Fr₂ZnSe₂ (Ibam), neutral missing Se atom (v_{Se}), 30-atom cell, from the pure elements; DFT-r2SCAN; ΔE_f 3.7 eV
Zr₃Ti₂S₁₀ (C2/m), 2D form, 2 layers; HISS; theoretical band gap 1.8 eV